{"compound": "trigonal Ra₄CuAsS₃", "space_group": "No. 164", "method": "HSE", "calculated band gap [eV]": 1.07}